We ran r2SCAN on Ba$_{2}$B$_{5}$O$_{9}$(OH) (space group P2$_{1}$/c) and found that its E(VB) − E(VB−1) is 0.00 eV.

When Na$_{3}$TmI$_{6}$ (space group C2) is calculated with r2SCAN+rVV10, the E(VB) − E(VB−1) is 0.00 eV.

When C10H5Ag2N3O4 (space group Cc) is calculated with r2SCAN+rVV10, the E(VB) − E(VB−1) is 0.18 eV.

When NaIn3S5 (space group Pbam) is calculated with r2SCAN, the E(VB) − E(VB−1) is 0.00 eV.

When α-Cu$_{7}$PSe$_{6}$ is calculated with r2SCAN, the E(VB) − E(VB−1) is 0.00 eV.

We ran r2SCAN+rVV10 on Ba$_{2}$ZnSnS$_{5}$ (space group Cmc2$_{1}$) and found that its E(VB) − E(VB−1) is 0.01 eV.

We ran r2SCAN on hafnium oxide (space group Pbcn) and found that its E(VB) − E(VB−1) is 0.00 eV.

We ran r2SCAN+rVV10 on diboron tetrachloride (space group Pbca) and found that its E(VB) − E(VB−1) is 0.00 eV.

When LaTeF (space group P-6m2) is calculated with r2SCAN, the E(VB) − E(VB−1) is 0.00 eV.

When Li$_{3}$GaAl$_{2}$O$_{6}$ (space group C2/m) is calculated with r2SCAN, the E(VB) − E(VB−1) is 0.18 eV.

When scandium hydroxide (space group R-3) is calculated with r2SCAN, the E(VB) − E(VB−1) is 0.00 eV.

We ran r2SCAN+rVV10 on C$_{12}$H$_{12}$Ag$_{2}$N$_{8}$Zn (space group P-42$_{1}$c) and found that its E(VB) − E(VB−1) is 0.00 eV.

We ran r2SCAN on K$_{3}$Hg$_{2}$ZnF$_{9}$ (space group P-3m1) and found that its E(VB) − E(VB−1) is 0.00 eV.

When Rb$_{3}$PO$_{3}$S (space group R3c) is calculated with r2SCAN, the E(VB) − E(VB−1) is 0.00 eV.

When TlPbErCl$_{6}$ (space group P-31c) is calculated with r2SCAN+rVV10, the E(VB) − E(VB−1) is 0.00 eV.

When Y2MgSe4 (space group Fd-3m) is calculated with r2SCAN+rVV10, the E(VB) − E(VB−1) is 0.00 eV.

We ran r2SCAN on lithium orthotantalate (space group P2/c) and found that its E(VB) − E(VB−1) is 0.03 eV.

We ran r2SCAN+rVV10 on YCuSnTe2Se (space group Cmcm) and found that its E(VB) − E(VB−1) is 0.05 eV.

We ran r2SCAN on Na$_{4}$SeO$_{5}$ (space group P-1) and found that its E(VB) − E(VB−1) is 0.00 eV.

When ordered KMg$_{0.5}$Cd$_{0.5}$As (space group P-4m2) is calculated with r2SCAN+rVV10, the E(VB) − E(VB−1) is 0.00 eV.

When IrSi$_{3}$As$_{2}$ (space group P1) is calculated with r2SCAN, the E(VB) − E(VB−1) is 0.40 eV.

We ran r2SCAN+rVV10 on Li$_{2}$SrThCl$_{8}$ (space group P2/m) and found that its E(VB) − E(VB−1) is 0.16 eV.

When K$_{4}$Mg$_{2}$PbSn (space group Amm2) is calculated with r2SCAN, the E(VB) − E(VB−1) is 0.21 eV.

We ran r2SCAN+rVV10 on Y$_{5}$GaS$_{9}$ (space group P-1) and found that its E(VB) − E(VB−1) is 0.05 eV.

We ran r2SCAN+rVV10 on Ba$_{3}$Sr$_{3}$Sb$_{2}$As$_{4}$ (space group P-62m) and found that its E(VB) − E(VB−1) is 0.00 eV.

We ran r2SCAN+rVV10 on Na2HgZrSe4 (space group P2/m) and found that its E(VB) − E(VB−1) is 0.77 eV.

We ran r2SCAN on KBa$_{4}$B$_{3}$N$_{6}$ (space group Im-3m) and found that its E(VB) − E(VB−1) is 0.00 eV.

We ran r2SCAN on NaY$_{2}$AgS$_{4}$ (space group Imma) and found that its E(VB) − E(VB−1) is 0.03 eV.

We ran r2SCAN+rVV10 on RbAgSn$_{2}$Br$_{6}$ (space group R3) and found that its E(VB) − E(VB−1) is 1.06 eV.

When K$_{2}$Ag$_{2}$CaCl$_{6}$ (space group C2/m) is calculated with r2SCAN+rVV10, the E(VB) − E(VB−1) is 0.06 eV.

We ran r2SCAN on TlLuBeS$_{3}$ (space group Cmcm) and found that its E(VB) − E(VB−1) is 0.44 eV.

We ran r2SCAN on alumina (space group C2/m) and found that its E(VB) − E(VB−1) is 0.36 eV.